LAK on r2SCAN geometries gives an O atom (bonded to 2 In and 1 Ga; 2.94 Å from the defect) at an O vacancy holding two H (charge +2; as one H on metal and a hydroxyl; the missing O was bonded to 1 In, 1 Ga and 1 Zn; nearest metals Ga at 1.8 Å, In at 2.1 Å, Zn at 2.6 Å, Ga at 3.1 Å and Zn at 3.8 Å) in low-density amorphous InGaZnO$_{4}$ (4.75 g/cm³) (remark: such values missed their lab check; a learned potential made the glass) an oxygen-17 quadrupolar coupling C_Q of 4.97 MHz.